DFT (r2SCAN) predicts that UVC2 (Pnma) has a longest distance from C to its first shell of neighbours of 2.451 Å.
DFT-PBEsol predicts that NbTiPt6 (P4/mmm) has a density of states within about 0.2 eV of the Fermi level of 1.108 states/eV per atom.